Formula  Space group  Theory  La 5d partial density of states at the Fermi level per eV per La atom  La 4f partial density of states at the Fermi level per eV per La atom  Pd 4d partial density of states at the Fermi level per eV per Pd atom  Cu 3d partial density of states at the Fermi level per eV per Cu atom
La3Pd2Cu3  Cmcm  r²SCAN  1.03  0.087  0.11  0.076